With LAK on r²SCAN geometries, we obtain for an O atom (neighbours Ga at 1.81 Å (which has 4 O), Ga at 1.85 Å (4 O), Ga at 2.17 Å (4 O); 2.59 Å from the defect) at an O vacancy holding one H (charge -1; as H on metal; the missing O was bonded to 3 Ga; nearest metals Ga at 1.4 Å, Ga at 1.6 Å, Ga at 2.2 Å, Ga at 3.4 Å and Zn at 3.4 Å) in amorphous gallium-zinc oxide (2:1 Ga:Zn) (remark: such values missed their lab check; a learned potential made the glass; metals trap two of the electrons, and in HSE06 such forms are almost never as stable as charge +1) a ¹⁷O quadrupolar coupling constant C_Q of -5.26 MHz and a quadrupole asymmetry parameter η of 0.85.